Calculated properties

- uncovered (110) face of molybdenum, surface Mo atom (bonded to 10 Mo, and to Ti of the adsorbate; level with the adsorbate-free surface's top heavy atom; one of 2 alike) beside the adsorbed product of the step Ti(NMe2)3* → Ti(NMe2)2* + NMe2* (earlier: Ti(NMe2)4 dissociates at its bond to NMe2), areal coverage of 0.89 per square nanometer: r²SCAN ΔSCF on r²SCAN+rVV10 geometries (remark: its lab check passed, but had no case like this; the product may have lower forms) Mo 3d5/2 binding energy (referenced to the Fermi level, calibrated to one measured line) 227.47 eV, molybdenum 3d5/2 core-electron binding energy shift (ΔCEBE) from the same level in the substrate -0.42 eV, initial-state contribution to the Mo 3d5/2 core-level shift relative to the substrate peak -0.39 eV, final-state contribution to the Mo 3d5/2 core-level shift relative to the substrate peak -0.03 eV
- bare (11-20) face of 4H-SiC, Cl atom (bonded to Hf; Cl-Hf 2.33 Å) of intact adsorbed HfCl4, areal coverage of 0.93 per square nanometer: r²SCAN+rVV10 height above the topmost non-hydrogen atom of the adsorbate-free surface 3.7 Å
- clean GaAs(110), C atom (bonded to 3 H and C; one of 2 alike) of intact adsorbed AlMe2(OiPr), areal coverage of 0.74 per square nanometer: r²SCAN ΔSCF on r²SCAN+rVV10 geometries (remark: its lab check passed, but had no case like this) EB(C 1s) (adsorbate-free surface E_vac = 0, calibrated to one experimental line) 289.59 eV
- zinc-blende Si0.5Ge0.5, interstitial fluorine atom complexed with a substitutional phosphorus impurity at the silicon site, an ordered alloy, charge 0, Cs symmetry, atom: the defect's P, with 4 Ge and 1 F as neighbours: DFT (r2SCAN) Einstein frequency along the stiffest axis (all other atoms fixed) 341 1/cm, Einstein wavenumber along the intermediate principal axis (all other atoms fixed) 309 1/cm, lowest principal Einstein frequency of the atom with the rest of the lattice held fixed 308 1/cm
- BN in F-43m, interstitial Al, charge +1, no free-carrier scattering, 1e20 defects/cm³: PBEsol (partly with r²SCAN force constants) + T-matrix and Boltzmann transport (remark: the same calculation in r2SCAN missed its lab check on dopants that give free carriers; the defect's scattering is probably a little low; from a small supercell, whose images affect the defect strongly) LTC at 300 K with the defect modelled as massless and altering only the interatomic force constants 241 W/(m·K)
- cubic SrTiO3 (Pm-3m) doped with Si on 12.5% of the Ti sites (2.1×10²¹ cm⁻³), periodic neutral impurities, r2SCAN lattice of the undoped host, spin-orbit coupling neglected: DFT (r2SCAN) (remark: not checked against measurements) doping-induced shift of the lowest VBM-derived level 0.000 eV, spectral weight of the lowest sublevel of the split valence band edge 21 %, doping shift ΔEv of the second-lowest-energy component of the split VB edge 0.151 eV, spectral weight in the next-to-lowest level arising from valence band edge splitting 77 %
- dissociation of adsorbed Al(N(CH3)2)(cyclopentadienyl) into adsorbed Al(N(CH3)2) and adsorbed cyclopentadienyl on the Al-terminated (10-11) surface of Ni2Al3: rev-vdW-DF2 (remark: this method missed its lab check) activation barrier relative to the adsorbed reactant 0.64 eV
- amorphous indium gallium zinc oxide with an atomic ratio of In:Ga:Zn = 3:2:1, Ga atom (bonded to 4 O; 3.45 Å from the defect) at interstitial H (charge -1; as H on metal; nearest metals Zn at 1.7 Å, In at 2.0 Å, Ga at 3.0 Å, In at 3.3 Å and Zn at 3.4 Å): HSE06 on r²SCAN geometries (remark: such values missed their lab check; a learned potential made the glass; usually not the lowest form at this charge; includes a lasting rearrangement of the glass) NQCC C_Q for Ga-71 -22.7 MHz
- tetragonal Hf0.5Zr0.5O2:S (P42/nmc), 1.56% anion-site substitution, cell and ions relaxed to zero stress, single Hf16Zr16O63S SQS cell: DFT (PBEsol) (remark: not checked against measurements; the tetragonal cell is distorted, and is tetragonal only on average; the atoms moved further after the cell was relaxed, which leaves some stress) shortest pseudocubic lattice parameter 5.086 Å, pseudocubic lattice parameter bpc, with apc ≤ bpc ≤ cpc 5.090 Å, longest pseudocubic lattice parameter 5.224 Å
- Sb 3-atom cluster supported on TiN(111) with a complete NH layer occupying the next layer of N sites, no reaction with the surface: RPBE (remark: the same calculation in r2SCAN+rVV10 missed its lab check; a lower flat form between the capping groups may have been missed; another search's cluster is lower in this method; an idealized termination) energy of the non-flat (heaped or upright) geometry referenced to the flat-lying geometry 0.41 eV
- H–Si(100)(2×1) with one Si–H bond per dimer atom, Mo atom (in Cl4HMo; bonded to H and 4 Cl) of reacted MoOCl4 (split into Cl4Mo (on H) and O (on Si)), areal coverage of 0.85 per square nanometer: HSE06 ΔSCF on r²SCAN+rVV10 geometries (remark: not checked against measurements; other products may be lower; less sure, as electrons probably drifted into a level that the hole pulls down; about the mean of a spin-split line; less sure for a transition metal in a compound) Mo 3d5/2 CLS (ref. Mo bonded to O and 4 Cl in MoOCl4 gas) -4.88 eV
- IrCl3 adsorbed on Si-terminated IrSi(011) (axes b < a < c) precovered with 7.6 Cl per nm², 1.57 nm² cell: optB88-vdW//rev-vdW-DF2 (remark: a rough estimate, and no saddle; the path's top lies elsewhere) energy for the molecule to squeeze through the adlayer, with the gas-phase molecule as zero 0.97 eV
- Ruddlesden-Popper Sr5Ti4O13 with 4 Sr replaced by Ba per 2 formula units, lowest arrangement found, stress-free, space group Fmm2, the ideal Ruddlesden-Popper cell's axes a ≤ b, single domain at 0 K and fixed strain: r²SCAN+rVV10 with PBEsol's Born charges and ε∞ (remark: this method missed its lab check; functionals disagree on how polar it is; the cell is polar, so this may be a frozen ferroelectric's response) minimum eigenvalue of the total (electronic + ionic) dielectric tensor 57.3, median eigenvalue of the static permittivity tensor εs 180, ε_static (largest eigenvalue) 255
- chlorine-doped GaAs (F-43m) with a dopant concentration of 6.9×10²⁰ atoms/cm³ (3.12% of the arsenic replaced), non-SOC calculation, ordered array of charge-neutral dopants, local symmetry C2v, undoped lattice constants from r2SCAN: DFT (r2SCAN) (remark: not checked against measurements; one dopant per cell can't show mixed charge states) number of itinerant carriers in the host bands per dopant 0.00
- H interstitial in 1:1:4 (In:Ga:Zn) amorphous In-Ga-Zn oxide, 156-atom supercell, sample 5: r²SCAN + transition-state theory (remark: a learned potential made the glass; the activation energy is too high, to judge by measurements) defect diffusivity at 100 °C in charge state +1, as log10(D in cm²/s) -16.5, defect diffusivity at 200 °C in charge state +1, as log10(D in cm²/s) -13.2, defect diffusivity at 300 °C in charge state +1, as log10(D in cm²/s) -11.0, defect diffusivity at 400 °C in charge state +1, as log10(D in cm²/s) -9.6
- cleavage of SiH2I2* into SiH2I* + I* on a TaSi2(10-12) slab terminated by Si and pre-covered by 7.9 CH3O per nm², surface cell area 1.53 nm²: rev-vdW-DF2 (remark: this method missed its lab check on clean surfaces' barriers; the layer has a lower arrangement that the search missed; the surface itself rearranges; counts from the reactant's rearranged layer; the top may be too high, as its layer is in a higher form than the reactant's; the search may have missed a lower arrangement of the layer; may include a further rebuilding of the surface; the barrier may be far too high, as the top wasn't joined to the reactant; no saddle, as the path falls straight to the products; further bonds break past the saddle) Ea,app along the proposed path (gas-phase reactant as reference) 0.85 eV
- an N vacancy near the interface of SiO2 on GaN(1-100), 4.4 Å into the GaN from interface 1, at a site bonded to 4 Ga: hybrid DFT (HSE06) (remark: one site in one model; a metastable level; this method missed its lab check) vertical charge transition level above the GaN VBM (charge +2 → +1) 1.33 eV, E(q = +1, geometry of q = +2) − E(q = +1, relaxed geometry) 0.95 eV, vertical charge transition level above the GaN VBM (charge +1 → +2) -0.38 eV, E(q = +2, geometry of q = +1) − E(q = +2, relaxed geometry) 0.76 eV, ΔQ between the relaxed geometries of charge states +2 and +1 3.9 amu^½ Å
- amorphous In-Ga-Zn oxide (In:Ga:Zn = 2:1:3), Zn atom (bonded to 4 O at 1.91 to 2.16 Å), defect-free, quenched sample 5: DFT (r2SCAN) (remark: such values missed their lab check; a learned potential made the glass) electric quadrupole interaction constant C_Q(⁶⁷Zn) 33.2 MHz, quadrupolar asymmetry parameter ηQ 0.70
- ordered Hf0.5Zr0.5O2 in Pc, substitutional magnesium impurity at the hafnium site complexed with a substitutional carbon impurity at the oxygen site, polar orthorhombic phase, Hf and Zr in alternate (001) planes, charge -1, spin 1/2, on the O site with 2 Hf and 1 Zr at a mean 2.11 Å, about C1 symmetry, nucleus: C with 1 O at 1.40 Å, 1 Hf at 2.21 Å, 2 Zr at 2.31 to 2.54 Å and 1 Mg at 2.33 Å, part of the defect and with the most spin: hybrid DFT (HSE06) ¹³C hyperfine tensor eigenvalue with the smallest absolute value -6.20 MHz, intermediate-magnitude principal value of the ¹³C hyperfine tensor -12.7 MHz, largest-magnitude principal value of the ¹³C hyperfine tensor 166 MHz, core-polarization contribution to the ¹³C isotropic hyperfine coupling constant -67.1 MHz
- AlCl2(H2O)-PH2 + Br2 reaction in water (Al–P bond oxidation, cluster model of AlP), with 3 extra water molecules treated explicitly, 1 mol L⁻¹ etchant, oxidation via a multistep mechanism: ωB97M-V/SMD//B3LYP-D4 (remark: this method missed its lab check; includes the metal's uptake of water; the metal may hold too few waters) electronic energy of the reactant complex relative to the isolated reactants -60.1 kJ/mol, electronic energy of the intermediate relative to the separated reactants (with the bond whole and no new group other than water on the metal after the oxidant has split) -327.4 kJ/mol, electronic energy of the aluminum–phosphorus bond cleavage transition state (TS2) referenced to the infinitely separated reactants -319.3 kJ/mol, electronic energy of the product complex relative to the isolated reactants -354.3 kJ/mol
- β-Ga2O3, substitutional zinc impurity at the gallium site complexed with a substitutional titanium impurity at the gallium site, charge 0, on the Ga site with 6 O at 1.94 to 2.07 Å, atom: Zn with 6 O at 1.98 to 2.26 Å, part of the defect: HSE06 ΔSCF on r²SCAN geometries (remark: such values missed their lab check, which had only other elements) Zn 2p core-level binding energy shift relative to substitutional Zn on the Ga site in charge state -1 0.64 eV
- 2H-WSe2 in P6_3/mmc, interstitial hydrogen atom complexed with a substitutional chlorine impurity at the selenium site, 2H phase, experimental lattice parameters, -1 charge state, Cs symmetry: DFT (PBEsol) average distance between the defect H atom and 2 neighboring W atoms 1.832 Å
- monoclinic HfO2 in P21/c, Y on Hf's site next to interstitial Cu, charge +1, spin 1/2, about C1 symmetry, nucleus: Cu with 4 O at 1.90 to 1.92 Å and 2 Hf at 2.55 Å, part of the defect and with the most spin: DD-PBE0 on HSE06 geometries (remark: transition-metal guests' couplings missed their lab check; much of the isotropic part may be the PAW potential's error; the orbital term is left out, and may be large) Fermi contact contribution to the ⁶³Cu hyperfine coupling -365 MHz
- the aqueous cleavage of the Mo-O bond of MoO2(OH)-OMoO2OH (a cluster model of MoO3) by acid hydrolysis with H3O⁺, no further explicit waters, etchant at 1 mol/L, hydrolysis: ωB97M-V/SMD//B3LYP-D4 (remark: this method missed its lab check; includes the metal's uptake of water; the metal may hold too few waters; with so few waters the separated reactants lie too high, so the etchant seems too reactive; forms with a further bridge, which can be much lower, were left out) ΔG of the reactant complex vs. separated reactants (25 °C) 0.9 kJ/mol, ΔG of the product complex vs. separated reactants (25 °C) 43.8 kJ/mol